Simulation summary

Calculations on Bi_As in ordered In0.25Al0.75As (space group P-43m, cubic) (ordered alloy) with DFT-r2SCAN yield a nearest-neighbour Bi–Al distance, charge state +1 of 2.70 angstrom and an off-center distance of the Bi dopant, charge state +1 of 0.07 angstrom.